Simulation summary

HfO₂ on (001) Si with a nitrided SiO₂ IL, O atom (bonded to 1 Si at 1.60 Å and 1 Hf at 1.95 Å with an angle of 130°; 0.8 Å into the amorphous SiO2 from the SiO2/HfO2 interface nearest the channel's lower face) in a stack / PBEsol ΔSCF on HSE06 geometries (remark: atoms' shifts narrowly missed their lab check; one small model of the interface) / core-level O 1s binding-energy shift (relative to the mean line inside the amorphous SiO2 on the channel's upper face): -0.79 eV / initial-state part of the O 1s shift (relative to the mean line inside the amorphous SiO2 on the channel's upper face): -0.40 eV / final-state (screening) part of the O 1s shift (relative to the mean line inside the amorphous SiO2 on the channel's upper face): -0.39 eV
low-density a-InGaZnO₄ (ρ = 5.24 g/cm³), O atom (neighbours Ga at 1.86 Å (which has 4 O), Ga at 1.86 Å (4 O), Ga at 1.88 Å (4 O)), no defects, quench #7 / r2SCAN ΔSCF (remark: not checked against measurements; a learned potential made the glass) / core-level O 1s binding-energy shift (relative to its element's mean in the defect-free film): 0.82 eV
monoclinic HfO2 in P21/c, Bi on Hf's site, charge -1, atom: O with 3 Hf at 2.11 to 2.20 Å and 1 Bi at 2.43 Å, 2.4 Å from the defect / HSE06 ΔSCF on r2SCAN geometries (remark: such values missed their lab check) / core-level O 1s binding-energy shift (relative to the same site in the perfect crystal): -0.64 eV / core-level O 1s binding-energy shift (relative to the mean over O's sites in the perfect crystal): -0.38 eV
NH₂/NH-terminated a-Si₃N₄ (4.3 NH₂ nm⁻², 4.3 NH nm⁻²), O atom (bonded to O, and to Si of the surface) of intact adsorbed O3, adsorbed at a surface density of 0.86 × 10¹⁴ per cm² / r2SCAN ΔSCF on r2SCAN+rVV10 geometries (remark: not checked against measurements; one small patch, and a learned potential made the glass; the surface is metastable, as it has a lower form; at best metastable, as a reacted form is lower; less sure, as electrons probably drifted into a level that the hole pulls down) / core-level O 1s binding-energy shift (relative to O bonded to O in gaseous O3): -5.19 eV / final-state (screening) part of the O 1s shift (relative to O bonded to O in gaseous O3): -2.19 eV
bare Co(0001), O atom (bonded to C, and to 2 Co of the surface) of intact adsorbed acetic acid, coverage 1.19 per nm² / PBEsol ΔSCF on r2SCAN+rVV10 geometries (remark: not checked against measurements) / core-level O 1s binding-energy shift (relative to O bonded to C in gaseous AcOH, after adding the adsorbate-free surface's work function): -0.36 eV
GaAs, boron-oxygen pair (B_{Ga}–O_{As}), charge +1, atom: O with 1 B at 1.32 Å and 1 Ga at 1.99 Å, part of the defect / PBEsol ΔSCF on r2SCAN geometries (remark: such values missed their lab check; one k-point can split like atoms by about 0.3 eV; less sure, as charge may have moved towards the hole) / core-level O 1s binding-energy shift (relative to O on As's site at charge +1): 0.33 eV
4H-SiC in P6₃mc, No. 186, oxygen-phosphorus pair (O_{C}–P_{Si}), 4H polytype, charge +1, on the Si site with 4 C at 1.88 to 1.89 Å and the C site with 4 Si at 1.88 to 1.90 Å, atom: O with 3 Si at 1.78 to 1.82 Å, part of the defect / HSE06 ΔSCF on r2SCAN geometries (remark: such values missed their lab check) / core-level O 1s binding-energy shift (relative to O on C's site at charge +2): -1.24 eV
bare Si(100), with buckled dimers (p(2×2)), O atom (in C2H5O; bonded to C, and to Si of the surface) of reacted Si(OEt)4 (split into C6H15O3Si (on Si) and C2H5O (on Si)), coverage 0.85 per nm² / PBEsol ΔSCF on r2SCAN+rVV10 geometries (remark: not checked against measurements; other products may be lower) / core-level O 1s binding-energy shift (relative to O bonded to C and Si in gaseous Si(OEt)4): -0.94 eV
amorphous Ga2O3, O atom (neighbours Ga at 1.84 Å (which has 4 O), Ga at 1.89 Å (5 O), Ga at 2.13 Å (5 O); 2.47 Å from the defect) at an O vacancy holding one H (charge -1; as H on metal; the missing O was bonded to 3 Ga; nearest metals Ga at 1.3 Å, Ga at 1.6 Å, Ga at 2.6 Å, Ga at 3.5 Å and Ga at 3.5 Å) / HSE06 ΔSCF on r2SCAN geometries (remark: not checked against measurements; a learned potential made the glass; metals trap two of the electrons, and in HSE06 such forms are almost never as stable as charge +1; without the cell's charged background, about 0.2 eV higher per unit of positive charge) / core-level O 1s binding-energy shift (relative to its element's mean in the defect-free film): -1.10 eV
amorphous Al₂O₃ capped with amorphous ZrO₂, O atom (bonded to 2 Al at 1.77 to 1.83 Å and 1 Zr at 2.15 Å; 0.1 Å into the amorphous Al2O3 from the interface) in a stack / PBEsol ΔSCF on HSE06 geometries (remark: atoms' shifts narrowly missed their lab check; one small model of the interface; includes this model's interface dipole) / core-level O 1s binding-energy shift (relative to the mean line inside the amorphous ZrO2): 0.76 eV / initial-state part of the O 1s shift (relative to the mean line inside the amorphous ZrO2): -0.02 eV / final-state (screening) part of the O 1s shift (relative to the mean line inside the amorphous ZrO2): 0.78 eV
AlN(10-10) (clean surface), O atom (bonded to H and C, and to Al of the surface) of intact adsorbed iPrOH, adsorbed at a surface density of 1.08 × 10¹⁴ per cm² / r2SCAN ΔSCF on r2SCAN+rVV10 geometries (remark: not checked against measurements; at best metastable, as a reacted form is lower) / core-level O 1s binding-energy shift (relative to O bonded to H and C in gaseous iPrOH): 0.98 eV / initial-state part of the O 1s shift (relative to O bonded to H and C in gaseous iPrOH): 2.73 eV / final-state (screening) part of the O 1s shift (relative to O bonded to H and C in gaseous iPrOH): -1.75 eV
adsorbate-free Mo(110), O atom (bonded to C, and to 2 Mo of the surface) of intact adsorbed HCOOH, adsorbed at a surface density of 0.89 × 10¹⁴ per cm² / RPBE ΔSCF on r2SCAN+rVV10 geometries (remark: not checked against measurements) / core-level O 1s binding-energy shift (relative to O bonded to C in gaseous HCOOH, after adding the adsorbate-free surface's work function): -3.01 eV
metal-insulator-metal stack (amorphous Al₂O₃, Mo(110) electrodes, O excess of 6.2 atoms/nm²), O atom (bonded to 3 Al at 1.76 to 2.03 Å; 2.7 Å from the defect's centre; 5.3 Å into the amorphous Al2O3 from the electrode's outer plane) at interstitial O (3.5 Å into the amorphous Al2O3 from the electrode's outer plane) in a stack / LAK ΔSCF on r2SCAN geometries (remark: atoms' shifts narrowly missed their lab check; one small model of the interface; the stack has a lower, rebuilt form; includes a wider rearrangement of the stack) / core-level O 1s binding-energy shift (relative to the same atom without the defect): -0.69 eV
amorphous SiO₂ capped with amorphous HfO₂, O atom (bonded to 1 Si at 1.61 Å and 1 Ti at 1.88 Å with an angle of 140°; bonded to the added Ti; 0.2 Å into the amorphous SiO2 from the interface) at Ti on Hf's site (charge -1; spin moment 1 μB; at the interface) in a stack / r2SCAN ΔSCF on HSE06 geometries (remark: atoms' shifts narrowly missed their lab check; one small model of the interface; the mean of any spin-split line; includes a wider rearrangement of the stack) / core-level O 1s binding-energy shift (relative to the same atom without the defect): -0.45 eV
a-In–Ga–Zn–O with cation ratio In:Ga:Zn = 5:1:3, O atom (of a hydroxyl; neighbours Zn at 1.96 Å (which has 4 O), In at 2.10 Å (5 O); H at 0.975 Å; 0.97 Å from the defect) at interstitial H (charge -1; as a hydroxyl; nearest metals Zn at 2.4 Å, Zn at 2.5 Å, In at 2.5 Å, In at 2.9 Å and In at 3.3 Å) / HSE06 ΔSCF on r2SCAN geometries (remark: a learned potential made the glass; it may ionize in a larger cell; metals trap two of the electrons, and in HSE06 such forms are almost never as stable as charge +1; includes a lasting rearrangement of the glass; without the cell's charged background, about 0.2 eV higher per unit of positive charge) / core-level O 1s binding-energy shift (relative to its element's mean in the defect-free film): 2.07 eV
HfO₂/SiO₂ bilayer on (001)-oriented Si₀.₇₅Ge₀.₂₅ epitaxially strained to the Si lattice, O atom (bonded to 2 Si at 1.61 to 1.69 Å with an angle of 157°; 1.7 Å from the defect's centre; 0.1 Å into the amorphous SiO2 from the Si0.75Ge0.25/SiO2 interface at the channel's lower face) at a Si dangling bond (backed by two Ge and one O) (charge -1; at the Si0.75Ge0.25/SiO2 interface at the channel's lower face) in a stack / PBEsol ΔSCF on HSE06 geometries (remark: atoms' shifts narrowly missed their lab check; one small model of the interface; the alloy is an ordered stand-in) / core-level O 1s binding-energy shift (relative to the mean line inside the amorphous SiO2 on the channel's upper face without the defect): -2.01 eV / initial-state part of the O 1s shift (relative to the mean line inside the amorphous SiO2 on the channel's upper face without the defect): -0.82 eV / final-state (screening) part of the O 1s shift (relative to the mean line inside the amorphous SiO2 on the channel's upper face without the defect): -1.19 eV
α-cristobalite SiO2(101) with 4.9 single silanols per nm², O atom (in C7H12HfNO; bonded to H and Hf; accepting an H bond from O, donating an H bond to O) of the adsorbed product of the step O-Hf(C5H5)(NMe2)2* + H2O → O-Hf(C5H5)(NMe2)(OH)* + HNMe2 (earlier: HfCp(NMe2)3 binds at O-H and loses NMe2 as HNMe2), coverage 0.61 per nm² / r2SCAN ΔSCF on r2SCAN+rVV10 geometries (remark: not checked against measurements; the product may have lower forms) / core-level O 1s binding-energy shift (relative to O bonded to 2 H in gaseous H2O): -2.61 eV / initial-state part of the O 1s shift (relative to O bonded to 2 H in gaseous H2O): 0.27 eV / final-state (screening) part of the O 1s shift (relative to O bonded to 2 H in gaseous H2O): -2.88 eV
amorphous Al2O3 on amorphous SiO2, O atom (bonded to 3 Al at 1.77 to 1.88 Å; 2.3 Å from the defect's centre; 3.7 Å into the amorphous Al2O3 from the interface) at interstitial H (charge -1; 2.2 Å into the amorphous Al2O3 from the interface) in a stack / HSE06 ΔSCF (remark: atoms' shifts narrowly missed their lab check; one small model of the interface; includes a wider rearrangement of the stack) / core-level O 1s binding-energy shift (relative to the same atom without the defect): 0.47 eV
a-Al₂O₃ with OH coverage of 7.2 nm⁻², O atom (bonded to O and Al of the surface) of reacted atomic O (turned into HO2 (with OH from the slab, on Al)), adsorbed at a surface density of 0.90 × 10¹⁴ per cm² / HSE06 ΔSCF on r2SCAN+rVV10 geometries (remark: not checked against measurements; one small patch, and a learned potential made the glass; the surface is metastable, as it has a lower form; other products may be lower; less sure, as electrons probably drifted into a level that the hole pulls down) / core-level O 1s binding-energy shift (relative to O bonded to 2 H in gaseous H2O): -2.51 eV
a-In–Ga–Zn–O with cation ratio In:Ga:Zn = 5:1:6, O atom (neighbours Zn at 1.98 Å (which has 5 O), Zn at 1.99 Å (5 O), Zn at 2.00 Å (5 O), In at 2.12 Å (5 O)), no defects, quench #4 / HSE06 ΔSCF on r2SCAN geometries (remark: not checked against measurements; a learned potential made the glass) / core-level O 1s binding-energy shift (relative to its element's mean in the defect-free film): 0.12 eV
(001) silicon with Al₂O₃ over an interlayer of SiO₂, O atom (bonded to 1 Si at 1.57 Å and 1 Al at 1.71 Å with an angle of 153°; 0.4 Å into the amorphous Al2O3 from the SiO2/Al2O3 interface nearest the channel's upper face) in a stack / r2SCAN ΔSCF on HSE06 geometries (remark: atoms' shifts narrowly missed their lab check; one small model of the interface; includes this model's interface dipole) / core-level O 1s binding-energy shift (relative to the mean line inside the amorphous SiO2 on the channel's upper face): -0.44 eV
a-In–Ga–Zn–O with cation ratio In:Ga:Zn = 2:1:1, O atom (neighbours Ga at 1.88 Å (which has 4 O), Zn at 1.96 Å (4 O), In at 2.09 Å (4 O)), no defects, quench #5 / LAK ΔSCF on r2SCAN geometries (remark: not checked against measurements; a learned potential made the glass) / core-level O 1s binding-energy shift (relative to its element's mean in the defect-free film): 0.34 eV
amorphous In-Ga oxide (In:Ga = 1:2), O atom (neighbours Ga at 1.98 Å (which has 5 O), In at 2.13 Å (5 O), Ga at 2.14 Å (6 O), In at 2.22 Å (6 O)), defect-free, quenched sample 2 / r2SCAN ΔSCF (remark: not checked against measurements; a learned potential made the glass) / core-level O 1s binding-energy shift (relative to its element's mean in the defect-free film): -0.03 eV
a-In–Ga–Zn–O with cation ratio In:Ga:Zn = 4:2:3, O atom (neighbours Ga at 1.92 Å (which has 4 O), Zn at 1.94 Å (4 O), Ga at 1.98 Å (5 O), In at 2.63 Å (5 O); 3.35 Å from the defect) at an O vacancy (charge 0; the missing O was bonded to 2 In and 1 Ga; nearest metals Ga at 1.4 Å, In at 1.8 Å, In at 2.3 Å, Zn at 2.7 Å and Zn at 3.4 Å) / HSE06 ΔSCF on r2SCAN geometries (remark: not checked against measurements; a learned potential made the glass) / core-level O 1s binding-energy shift (relative to its element's mean in the defect-free film): -0.17 eV